Simulation summary

formula; space group; method; remark; calculated bandgap [eV]; experiment
Ce2Ir4Si3P; #99; GGA-PBE; -; 0.00; -
Tl2AuNbO4; Amm2; DD-r2SCANH with spin-orbit coupling; -; 2.61; -
Be2(BH4)F3; P21/c; r2SCAN+rVV10; -; 6.95; -
Ta5Si3N; #193; GGA-PBE; -; 0.00; -
CsAuSb; #63; HSEsol; -; 1.66; -
Mn2SeS; #36; r2SCAN+rVV10; -; 1.86; -
V2MoB6; #166; GGA-PBE; -; 0.00; -
SrHBr; P4/nmm; HSE06+D3; -; 4.68; -
wurtzite-derived Mg2SbN3; -; HSE06 hybrid DFT; -; 2.77; -
B2 calcia; -; GW (G0W0@r2SCAN); -; 5.46; CaO (Fm-3m): band gap = 7.0 eV
ZnSe (zinc(II) selenide); -; G0W0 with spin-orbit coupling; -; 2.65; band gap = 2.69 eV (direct)
Zr2Fe3Zn; #194; r2SCAN meta-GGA; -; 0.00; -
Li2Rh2Be15; #187; GGA-PBE; -; 0.00; -
GaNbBr6; #148; HSE06 hybrid DFT; -; 0.81; -
LiLaP2; #11; HSE06 hybrid DFT; -; 0.00; -
Tl2Mn(PO4)2(OH)2; #14; r2SCAN+U; -; 0.94; -
Ba2Cu2ThSe5; #12; r2SCAN meta-GGA; -; 0.96; -
Ba3Er4O9; #146; HSE06 hybrid DFT; 4f levels left out; 5.14; -
BaThOs4P4; #123; r2SCAN meta-GGA; -; 0.00; -
Ba2ReO4; I4/mmm; HSE06 hybrid DFT; -; 2.22; -
Mn6CoGe6; #191; r2SCAN meta-GGA; -; 0.00; -
RaSr2SeBr4; #140; HSE06 hybrid DFT; -; 3.72; -
Y2Ni2Al; #71; r2SCAN+rVV10; -; 0.00; -
Ba2Ge5S12; #1; HSEsol; -; 2.74; -